According to ωB97M(2)//PBE0-D3(BJ), the gas-phase reaction Ru(iPr-amd)2 + H2O → Ru(OH)(iPr-amd) + HiPr-amd (iPr-amd: N,N'-diisopropylacetamidinato) (remark: not checked against measurements) has a reaction enthalpy at 298 K of 123.5 kJ/mol.
At the r2SCAN+rVV10//PBE0-D3(BJ) level, the gas-phase reaction Zr(N(CH3)2)3Cp → Zr(N(CH3)2)3 + Cp (remark: not checked against measurements) shows a reaction enthalpy at 298 K of 386.8 kJ/mol.
At the CCSD(T)//ωB97X-D3(BJ) level, the gas-phase ligand exchange TiCpCl3 + AlH3 → TiHCpCl2 + AlH2Cl (remark: not checked against measurements) shows a reaction enthalpy at 298 K of -12.7 kJ/mol.
According to r2SCAN-D4//PBE0-D3(BJ), the gas-phase reaction Al(iPr-amd)I2 → Al(CH3CH(CH3)NC(CH3)NCHCH3)I2 + CH3 (iPr-amd: N,N'-diisopropylacetamidinate) (remark: not checked against measurements) has a reaction enthalpy at 298 K of 286.4 kJ/mol.
According to ωB97M(2)//PBE0-D3(BJ), the gas-phase reaction Pt(CH3)3Cp → Pt(CH3)2 + cyclo[CH(CH3)CHCHCHCH] (remark: not checked against measurements) has a reaction enthalpy at 298 K of 171.7 kJ/mol.
At the ωB97M(2)//PBE0-D3(BJ) level, the gas-phase reaction NbOCl3 → NbOCl2 + Cl (remark: not checked against measurements) shows a reaction enthalpy at 298 K of 435.4 kJ/mol.
At the ωB97M-V//ωB97X-D3(BJ) level, the homogeneous gas reaction in which WCl$_5$ and Si$_2$H$_6$ swap ligands to yield WHCl$_4$ and SiH$_3$SiH$_2$Cl (remark: not checked against measurements; strong spin-orbit coupling is left out) shows a reaction enthalpy at 298 K of -6.9 kJ/mol, a Gibbs energy of reaction at 100 °C and 1 bar of -20.5 kJ/mol, a Gibbs energy of reaction at 200 °C and 1 bar of -23.9 kJ/mol, a Gibbs energy of reaction at 300 °C and 1 bar of -27.2 kJ/mol and a Gibbs energy of reaction at 400 °C and 1 bar of -30.5 kJ/mol.
According to PBE0-D3(BJ), the gas-phase reaction TeH(SH) → Te + H2S (remark: not checked against measurements; spin-orbit coupling is treated only roughly) has a reaction enthalpy at 298 K of 118.0 kJ/mol and a reaction entropy at 298 K and 1 bar of 102 J/(mol K).
At the ωB97M-V//PBE0-D3(BJ) level, the gas-phase reaction Al(N(CH3)2)2(EtCp) → Al(cyclo[C(CH2CH2)CHCHCHCH])(N(CH3)2) + HN(CH3)2 (remark: not checked against measurements) shows a reaction enthalpy at 298 K of 138.9 kJ/mol.
At the r2SCAN-D4//PBE0-D3(BJ) level, the gas-phase reaction Hf(CH3)2Cp2 → HfCp2 + C2H6 (remark: not checked against measurements; a ground state's spin is unsure) shows a reaction enthalpy at 298 K of 214.4 kJ/mol.
According to CCSD(T)//PBE0-D3(BJ), the gas-phase reaction GeI4 + H2O → GeI3(OH) + HI (remark: not checked against measurements) has a reaction enthalpy at 298 K of 47.9 kJ/mol.
According to ωB97M-V//ωB97X-D3(BJ), the homogeneous gas-phase protolytic reaction between PtCl2(CO)2 and N2H4 producing Pt(NH2NH)Cl(CO)2 and HCl (remark: this method missed its lab check on transition metals' reaction enthalpies) has a reaction enthalpy at 298 K of 54.9 kJ/mol, a Gibbs energy of reaction at 100 °C and 1 bar of 60.4 kJ/mol, a Gibbs energy of reaction at 200 °C and 1 bar of 61.8 kJ/mol, a Gibbs energy of reaction at 300 °C and 1 bar of 62.9 kJ/mol and a Gibbs energy of reaction at 400 °C and 1 bar of 63.8 kJ/mol.
According to r2SCAN-D4//PBE0-D3(BJ), the gas-phase reaction GaH2(NiPr2) → GaH + HNiPr2 (remark: not checked against measurements) has a reaction enthalpy at 298 K of 124.4 kJ/mol.
According to CCSD(T)//ωB97X-D3(BJ), the gas-phase abstraction WCl6 + SiH3 → WCl5 + SiH3Cl (remark: the same calculation in ωB97M-V missed its lab check on transition metals' reaction enthalpies; strong spin-orbit coupling is left out) has a reaction enthalpy at 298 K of -242.3 kJ/mol.
At the CCSD(T)//ωB97X-D3(BJ) level, the gas-phase abstraction Al(CH3)2Cl + OH → Al(CH2)(CH3)Cl + H2O shows a reaction enthalpy at 298 K of -83.7 kJ/mol.
According to CCSD(T)//ωB97X-D3(BJ), the gas-phase reaction MoOF4 + SiCl(OSiH3)3 → MoOClF3 + SiF(OSiH3)3 (second reactant: a molecular model of a chloride; surface modeled: silica) (remark: not checked against measurements) has a reaction enthalpy at 298 K of -39.5 kJ/mol.
At the ωB97M-V//ωB97X-D3(BJ) level, the gas-phase abstraction Ru(dmpd)2 + CH3 → Ru(CH3C(CH2)CHC(CH2)CH2)(dmpd) + CH4 (dmpd: 2,4-dimethylpentadienyl) (remark: this method missed its lab check on transition metals' reaction enthalpies) shows a reaction enthalpy at 298 K of -35.1 kJ/mol, a Gibbs energy of reaction at 100 °C and 1 bar of -37.9 kJ/mol, a Gibbs energy of reaction at 200 °C and 1 bar of -38.0 kJ/mol, a Gibbs energy of reaction at 300 °C and 1 bar of -37.8 kJ/mol and a Gibbs energy of reaction at 400 °C and 1 bar of -37.5 kJ/mol.
At the CCSD(T)//PBE0-D3(BJ) level, the gas-phase reaction cyclo[C(CH2CH3)CH2CH2CH2CH2CH] → cyclo[C(CH2CH3)CHCH2CH2CHCH] + H2 (remark: not checked against measurements) shows a reaction enthalpy at 298 K of 112.3 kJ/mol.
According to ωB97M-V//ωB97X-D3(BJ), the gas-phase ligand exchange AlCl3 + Al(N(CH3)2)3 → Al(N(CH3)2)Cl2 + Al(N(CH3)2)2Cl (remark: not checked against measurements) has a reaction enthalpy at 298 K of -30.4 kJ/mol, a Gibbs energy of reaction at 100 °C and 1 bar of -38.0 kJ/mol, a Gibbs energy of reaction at 200 °C and 1 bar of -40.0 kJ/mol, a Gibbs energy of reaction at 300 °C and 1 bar of -42.0 kJ/mol and a Gibbs energy of reaction at 400 °C and 1 bar of -44.0 kJ/mol.
At the r2SCAN-D4//PBE0-D3(BJ) level, the gas-phase reaction TiCp2Me2 + H2O → TiCpMe2(OH) + CpH (remark: not checked against measurements) shows a reaction enthalpy at 298 K of -0.9 kJ/mol.
According to CCSD(T)//ωB97X-D3(BJ), the oxidative addition reaction RhCl(CO) + H$_2$ → RhH$_2$Cl(CO) in the gas phase (remark: the same calculation in ωB97M-V missed its lab check on transition metals' reaction enthalpies) has a reaction enthalpy at 298 K of -134.4 kJ/mol.
According to CCSD(T)//ωB97X-D3(BJ), the formation of PtCl(CO)2 and CH3Cl from PtCl2(CO)2 and CH3 via gas-phase abstraction (remark: the same calculation in ωB97M-V missed its lab check on transition metals' reaction enthalpies; strong spin-orbit coupling is left out) has a reaction enthalpy at 298 K of -19.0 kJ/mol.
At the PBE0-D3(BJ)//ωB97X-D3(BJ) level, the gas-phase addition MoO2Br2 + H2 → Mo(OH)2Br2 (remark: not checked against measurements) shows a reaction enthalpy at 298 K of -1.5 kJ/mol.
According to ωB97M-V//PBE0-D3(BJ), the gas-phase reaction ScBr3 + NH3 → ScBr2(NH2) + HBr (remark: not checked against measurements) has a reaction enthalpy at 298 K of 85.9 kJ/mol, a Gibbs energy of reaction at 298 K and 1 bar of 83 kJ/mol, a Gibbs energy of reaction at 500 K and 1 bar of 80 kJ/mol and a Gibbs energy of reaction at 700 K and 1 bar of 75 kJ/mol.
According to r2SCAN-D4//ωB97X-D3(BJ), the gas-phase reaction RuCp2 + SiF(OSiH3)3 → RuCpF + Si(OSiH3)3(cyclo[CHCHCHCHCH]) (second reactant: a molecular model of a fluoride; surface modeled: silica) (remark: not checked against measurements) has a reaction enthalpy at 298 K of 363.9 kJ/mol.
At the ωB97M-V//ωB97X-D3(BJ) level, the ligand-exchange pathway from TiI4 + Al(CH3)2Cl to TiClI3 + Al(CH3)2I in the gas phase (remark: not checked against measurements) shows a reaction enthalpy at 298 K of 0.6 kJ/mol, a Gibbs energy of reaction at 100 °C and 1 bar of -6.1 kJ/mol, a Gibbs energy of reaction at 200 °C and 1 bar of -8.2 kJ/mol, a Gibbs energy of reaction at 300 °C and 1 bar of -10.4 kJ/mol and a Gibbs energy of reaction at 400 °C and 1 bar of -12.5 kJ/mol.
According to r2SCAN-D4//PBE0-D3(BJ), the gas-phase reaction SiMe2Cl2 + H2O → SiMeCl2(OH) + CH4 has a reaction enthalpy at 298 K of -105.6 kJ/mol.
At the ωB97M-V//ωB97X-D3(BJ) level, the gas-phase reaction between ZrCl$_4$ and SiH$_2$ yielding the insertion product Zr(SiH$_2$Cl)Cl$_3$ (remark: this method missed its lab check on transition metals' reaction enthalpies; the bond is only partly broken in the product) shows a reaction enthalpy at 298 K of -126.0 kJ/mol, a Gibbs energy of reaction at 100 °C and 1 bar of -72.9 kJ/mol, a Gibbs energy of reaction at 200 °C and 1 bar of -58.2 kJ/mol, a Gibbs energy of reaction at 300 °C and 1 bar of -43.7 kJ/mol and a Gibbs energy of reaction at 400 °C and 1 bar of -29.3 kJ/mol.
At the ωB97M(2)//PBE0-D3(BJ) level, the gas-phase reaction TaCl4(OMe) → TaHCl4 + HCHO (remark: not checked against measurements) shows a reaction enthalpy at 298 K of 242.4 kJ/mol.
At the PW6B95-D3(BJ)//ωB97X-D3(BJ) level, the gas-phase addition WOCl4 + H2O → W(OH)2Cl4 (remark: not checked against measurements) shows a reaction enthalpy at 298 K of 6.7 kJ/mol.
At the PBE0-D3(BJ) level, the gas-phase reaction MoOBr → MoBr + O (remark: not checked against measurements) shows a reaction enthalpy at 298 K of 574.2 kJ/mol and a reaction entropy at 298 K and 1 bar of 119 J/(mol K).
At the ωB97M-V//PBE0-D3(BJ) level, the gas-phase reaction Rh(hfac)(C2H4)2 + NH3 → Rh(NH2)(C2H4)2 + Hhfac (hfac: hexafluoroacetylacetonato) (remark: not checked against measurements) shows a reaction enthalpy at 298 K of 194.2 kJ/mol, a Gibbs energy of reaction at 298 K and 1 bar of 177 kJ/mol, a Gibbs energy of reaction at 500 K and 1 bar of 164 kJ/mol and a Gibbs energy of reaction at 700 K and 1 bar of 150 kJ/mol.